Computed values

| compound | case | functional | remark | initial-state O 1s binding-energy shift (relative to its element's mean in the defect-free film) [eV] | initial-state O 1s binding-energy shift (relative to the same atom without the defect) [eV] |
|---|---|---|---|---|---|
| amorphous In-Ga-Zn oxide (In:Ga:Zn = 1:1:2) | O atom (neighbours Zn at 2.00 Å (which has 4 O), In at 2.17 Å (5 O), In at 2.27 Å (5 O), In at 2.28 Å (5 O); 2.82 Å from the defect) at an O vacancy (charge +2; the missing O was bonded to 1 In, 1 Ga and 2 Zn; nearest metals Zn at 1.8 Å, In at 2.3 Å, Zn at 2.5 Å, Zn at 3.0 Å and Ga at 3.1 Å) | DFT-r2SCAN | not checked against measurements; a learned potential made the glass; includes a lasting rearrangement of the glass; without the cell's charged background, about 0.2 eV higher per unit of positive charge; with the core hole its sign may differ | -0.04 | 0.61 |
| amorphous InGaZnO4 quenched at 3 K/ps | O atom (bonded to 2 In and 2 Zn; 3.62 Å from the defect) at an O vacancy (charge 0; the missing O was bonded to 3 In; nearest metals In at 1.7 Å, In at 2.1 Å, In at 2.4 Å, Ga at 2.9 Å and Ga at 3.5 Å) | DFT-r2SCAN | not checked against measurements; a learned potential made the glass; with the core hole its sign may differ | -0.48 | -0.28 |
| amorphous indium-gallium oxide (1:5 In:Ga) | O atom (bonded to 1 In and 2 Ga; 2.14 Å from the defect) at an O vacancy (charge +2; the missing O was bonded to 3 Ga; nearest metals Ga at 2.0 Å, Ga at 2.1 Å, Ga at 2.5 Å, In at 3.0 Å and Ga at 3.3 Å) | DFT-r2SCAN | not checked against measurements; a learned potential made the glass; without the cell's charged background, about 0.2 eV higher per unit of positive charge; with the core hole its sign may differ | 0.40 | 0.38 |
| amorphous InGaZnO_x (In/Ga/Zn molar ratio 1/3/6) | O atom (bonded to 1 In, 1 Ga and 2 Zn; 3.90 Å from the defect) at interstitial H (charge -1; as a hydroxyl; nearest metals Zn at 2.4 Å, Ga at 2.4 Å, Zn at 2.6 Å, Ga at 2.9 Å and Zn at 3.2 Å) | DFT-r2SCAN | not checked against measurements; a learned potential made the glass; it may ionize in a larger cell; metals trap two of the electrons, and in HSE06 such forms are almost never as stable as charge +1; without the cell's charged background, about 0.2 eV higher per unit of positive charge; with the core hole its sign may differ | -0.11 | -0.09 |
| amorphous In-Ga oxide (In:Ga = 1:1) | O atom (bonded to 3 In and 1 Ga; 3.53 Å from the defect) at interstitial H (charge -1; as a hydroxyl; nearest metals Ga at 2.4 Å, In at 2.6 Å, Ga at 2.9 Å, Ga at 3.0 Å and Ga at 3.1 Å) | DFT-r2SCAN | not checked against measurements; a learned potential made the glass; metals trap two of the electrons, and in HSE06 such forms are almost never as stable as charge +1; includes a lasting rearrangement of the glass; without the cell's charged background, about 0.2 eV higher per unit of positive charge; with the core hole its sign may differ | 0.22 | -0.11 |
| amorphous In-Ga oxide (In:Ga = 1:2) | O atom (bonded to 1 In and 2 Ga; 3.13 Å from the defect) at an O vacancy (charge 0; the missing O was bonded to 1 In and 2 Ga; nearest metals Ga at 1.4 Å, Ga at 2.0 Å, In at 2.1 Å, Ga at 3.4 Å and Ga at 3.4 Å) | DFT-r2SCAN | not checked against measurements; a learned potential made the glass; with the core hole its sign may differ | 0.19 | -0.11 |
| amorphous gallium-zinc oxide (2:1 Ga:Zn) | O atom (bonded to 2 Ga and 1 Zn; 3.41 Å from the defect) at an O vacancy (charge +2; the missing O was bonded to 3 Ga; nearest metals Ga at 2.2 Å, Ga at 2.2 Å, Ga at 2.8 Å, Ga at 3.3 Å and Zn at 3.4 Å) | DFT-r2SCAN | not checked against measurements; a learned potential made the glass; includes a lasting rearrangement of the glass; without the cell's charged background, about 0.2 eV higher per unit of positive charge; with the core hole its sign may differ | 0.26 | 0.26 |
| amorphous InGaZnO_x (In/Ga/Zn molar ratio 2/1/1) | O atom (bonded to 3 In and 1 Zn; 2.63 Å from the defect) at interstitial H (charge -1; as a hydroxyl; nearest metals Zn at 2.3 Å, In at 2.6 Å, In at 2.7 Å, In at 3.0 Å and In at 3.0 Å) | DFT-r2SCAN | not checked against measurements; a learned potential made the glass; it may ionize in a larger cell; metals trap two of the electrons, and in HSE06 such forms are almost never as stable as charge +1; without the cell's charged background, about 0.2 eV higher per unit of positive charge; with the core hole its sign may differ | 0.03 | -0.18 |
| amorphous InGaZnO_x (In/Ga/Zn molar ratio 1/3/2) | O atom (bonded to 2 Ga and 1 Zn; 3.25 Å from the defect) at an O vacancy (charge 0; the missing O was bonded to 3 Ga; nearest metals Ga at 1.4 Å, Ga at 1.7 Å, Ga at 2.1 Å, Ga at 3.5 Å and Ga at 3.5 Å) | DFT-r2SCAN | not checked against measurements; a learned potential made the glass; with the core hole its sign may differ | 0.31 | 0.05 |
| amorphous InGaZnO_x (In/Ga/Zn molar ratio 4/1/1) | O atom (bonded to 3 In and 1 Zn; 3.33 Å from the defect) at an O vacancy holding one H (charge -1; as H on metal; the missing O was bonded to 2 In and 1 Ga; nearest metals In at 1.7 Å, In at 1.8 Å, In at 2.1 Å, In at 3.0 Å and In at 3.6 Å) | DFT-r2SCAN | not checked against measurements; a learned potential made the glass; it may ionize in a larger cell; metals trap two of the electrons, and in HSE06 such forms are almost never as stable as charge +1; without the cell's charged background, about 0.2 eV higher per unit of positive charge; with the core hole its sign may differ | -0.15 | -0.06 |
| amorphous InGaZnO_x (In/Ga/Zn molar ratio 1/2/1) | O atom (bonded to 2 Ga and 1 Zn; 3.35 Å from the defect) at interstitial H (charge -1; as a hydroxyl; nearest metals Ga at 2.5 Å, Ga at 2.6 Å, Ga at 2.6 Å, In at 2.7 Å and Ga at 3.4 Å) | DFT-r2SCAN | not checked against measurements; a learned potential made the glass; metals trap two of the electrons, and in HSE06 such forms are almost never as stable as charge +1; includes a lasting rearrangement of the glass; without the cell's charged background, about 0.2 eV higher per unit of positive charge; with the core hole its sign may differ | 0.19 | 0.37 |
| amorphous gallium-zinc oxide (1:2 Ga:Zn) | O atom (bonded to 2 Ga and 1 Zn; 3.61 Å from the defect) at an O vacancy (charge +2; the missing O was bonded to 4 Zn; nearest metals Zn at 2.2 Å, Zn at 2.6 Å, Zn at 3.0 Å, Ga at 3.1 Å and Zn at 3.2 Å) | DFT-r2SCAN | not checked against measurements; a learned potential made the glass; without the cell's charged background, about 0.2 eV higher per unit of positive charge; with the core hole its sign may differ | -0.26 | -0.01 |
| amorphous indium-gallium oxide (2:1 In:Ga) | O atom (bonded to 2 In and 2 Ga; 2.71 Å from the defect) at an O vacancy (charge 0; the missing O was bonded to 1 In and 2 Ga; nearest metals Ga at 2.0 Å, In at 2.1 Å, Ga at 2.3 Å, In at 2.4 Å and In at 3.2 Å) | DFT-r2SCAN | not checked against measurements; a learned potential made the glass; with the core hole its sign may differ | 0.26 | 0.09 |
| amorphous indium-zinc oxide (1:3 In:Zn) | O atom (bonded to 2 In and 2 Zn; 2.47 Å from the defect) at an O vacancy holding two H (charge 0; as two H on metals; the missing O was bonded to 3 In and 1 Zn; nearest metals In at 2.1 Å, Zn at 2.1 Å, In at 2.2 Å, In at 2.6 Å and Zn at 2.9 Å) | DFT-r2SCAN | not checked against measurements; a learned potential made the glass; with the core hole its sign may differ | -0.04 | -0.21 |
| amorphous InGaZnO_x (In/Ga/Zn molar ratio 10/1/1) | O atom (bonded to 4 In; 2.99 Å from the defect) at interstitial H (charge -1; as H on metal; nearest metals In at 1.8 Å, In at 2.1 Å, In at 2.8 Å, In at 2.8 Å and In at 2.8 Å) | DFT-r2SCAN | not checked against measurements; a learned potential made the glass; usually not the lowest form at this charge; without the cell's charged background, about 0.2 eV higher per unit of positive charge; with the core hole its sign may differ | 0.08 | -0.19 |
| amorphous InGaZnO_x (In/Ga/Zn molar ratio 2/1/2) | O atom (bonded to 2 In, 1 Ga and 1 Zn; 2.36 Å from the defect) at interstitial H (charge -1; as a hydroxyl; nearest metals Zn at 2.5 Å, In at 2.6 Å, Ga at 2.6 Å, Zn at 2.6 Å and Zn at 2.7 Å) | DFT-r2SCAN | not checked against measurements; a learned potential made the glass; it may ionize in a larger cell; metals trap two of the electrons, and in HSE06 such forms are almost never as stable as charge +1; without the cell's charged background, about 0.2 eV higher per unit of positive charge; with the core hole its sign may differ | 0.20 | -0.39 |